At the TM level, six-layer hexagonal BaO3Ru (remark: doubtful: it includes the strain energy of another functional's geometry) shows a formation energy per atom of -1.93 eV atom⁻¹.
At the r²SCAN level, Cd_Hg^× (site 2 of 2) in Cd2HgSe3 (R3) (24-atom supercell, elemental reference states) shows a ΔE_f of -1.04 eV.
According to DD-RSH-CAM+SOC, Ge3MgO12Zn5 (P1) has a calculated band gap of 6.48 eV.
At the mTASK level, Pb_Al (3-fold site) in Al3Ir (P6_3/mmc) (16.7% Pb-doped) shows an average DOS within approximately ±0.4 eV of the Fermi level of 0.251 states/eV per atom.
At the HSE06 level, a neutral Ca-on-Pt antisite (site 2 of 3) in Ca2MnPt4Ga3 (P-4m2) (30-atom cell, from the pure elements) (remark: doubtful: it includes the strain energy of another functional's geometry) shows a ΔE_f of 2.81 eV.
According to r²SCAN, the (11-20) surface of F3Na (R-3m) (3.7 Å slab) has a conduction band minimum below the vacuum level of 5.93 eV.
At the r²SCAN level, the (110) surface of Au4BiPd4 (I4/mmm) (12.3 Å slab) shows an average nearest-neighbour interatomic distance of 2.815 Å, a film thickness measured between the outermost atomic centers of 10.36 Å and a minimum atomic pair distance r_min of 2.774 Å.
According to r²SCAN, a neutral Bi vacancy (site 2 of 2) in Bi3AsSe2 (C2/c) (36-atom cell) (remark: doubtful: the cells may differ in a second way, such as a distortion that only some of them made, so their differences needn't come from the stated change) has an average DOS within approximately ±0.4 eV of the Fermi level of 0.359 states/eV per atom.
According to PBEsol, a slab model of the (001) surface of IrNb (thickness ~10 Å, Hf replacing the outermost Nb atoms) has a calculated band gap of 0.00 eV.
At the optB88-vdW level, Se_S in rocksalt SSc (12.5% Se-doped) shows an average DOS within approximately ±0.4 eV of the Fermi level of 0.520 states/eV per atom.
At the HSE12s level, ClFeO2Sr (C2/m) (remark: not the ground state) shows a net spin moment of 1.00 Bohr magnetons per atom.
According to BEEF-vdW, the (11-20) surface of B4CaV (P6/mmm) (6.1 Å slab) has an average DOS within approximately ±0.2 eV of the Fermi level of 0.404 states/eV per atom.
According to r²SCAN, the (010) surface of AsSc3Te3 (P2_1/m) (7.9 Å slab) has a surface energy γ of 0.72 J/m2.
At the r²SCAN level, Hf substituting for Ti (3-fold site) in Ti4W4C5 (R3m) (1 in 8) shows an a of 6.053 Å, a lattice parameter c of 14.80 Å, a mean dopant-site bond length (CN = 3) of 2.210 Å and an atomic volume change ΔΩ/Ω_0 of 1.210 %.
According to PET-MAD-S 1.6 (machine-learned potential), SrCaN4 (C2) has a K_0 of 60 GPa.
According to vdW-DF3-opt2, the (10-10) surface of AlO3Si (P-31m) (8.2 Å slab) has a conduction band minimum below the vacuum level of 2.54 eV.
At the MS2 level, Hf2Zr2Ni3As8 (P-4m2) shows an average DOS within approximately ±0.4 eV of the Fermi level of 0.393 states/eV per atom.
At the HSEsol level, a slab model of the (010) surface of Al2O7Si2 (thickness ≈ 12 Å, indices referred to the ordered cell, Sc substituted for the outermost Al) shows a calculated band gap of 5.52 eV.
According to HSE06, the (11-20) surface of SrCaNF (R3m) (7.2 Å film) has a surface energy γ of 1.00 J/m2.
At the r²SCAN level, V_Ti^× (site 1 of 2) in NbRu6Ta2Ti3 (I4/mmm) (24-atom host supercell) shows an average DOS within approximately ±0.4 eV of the Fermi level of 0.513 states/eV per atom.
According to PBEsol, Al2Ga2RuSc3Zn (Amm2) has a K_0 of 103 GPa.
According to PBEsol, C_i^× in CSi7 (I-42m) (supercell of 32 atoms, under silicon-rich conditions) has a ΔE_f of 1.95 eV.
At the LDA level, Pb_Mo (8-fold site) in CGe3Mo5 (P6_3/mcm) (1-in-20 replacement) shows an average DOS within approximately ±0.4 eV of the Fermi level of 0.722 states/eV per atom.
According to EAM (force field), Au8Pd3 (C2/m) has a lowest optical phonon frequency at Γ (imaginary shown as negative) of 40.86 cm⁻¹.